ωB97M-V/SMD//B3LYP-D4 with 12 explicit outer waters predicts that the aqueous equilibrium [VOF3(H2O)]⁻ + F⁻ ⇌ [VOF4(H2O)]²⁻ (remark: this method missed its lab check; the method's mean absolute error on like measurements is 1.8 log units) has a log10 of the binding constant at 25 °C of 3.0 and a standard Gibbs energy of reaction at 25 °C of -17.3 kJ/mol.